DFT results

Formula, Symmetry, System, Functional, Result
Rb3Cu2Cl7, Ccce, -, r2SCAN+rVV10, u_rms(Rb) along a at 298 K 0.162 Å; rms displacement of Rb along the b axis at 298 K 0.135 Å; rms thermal displacement of Rb atoms parallel to c at 298 K 0.162 Å; u_rms(Cu) along a at 298 K 0.131 Å; rms displacement of Cu along the b axis at 298 K 0.113 Å; rms thermal displacement of Cu atoms parallel to c at 298 K 0.131 Å
Rb2AgAsS4, P-1, conduction electrons, r2SCAN with spin–orbit coupling, "Seebeck coefficient (1e+18 cm⁻³ doping, 300 K) -445 μV K⁻¹; Seebeck coefficient (1e+19 cm⁻³ doping, 300 K) -254 μV K⁻¹; Seebeck coefficient (1e+20 cm⁻³ doping, 300 K) -110 μV K⁻¹; Seebeck coefficient (1e+21 cm⁻³ doping, 300 K) -40 μV K⁻¹"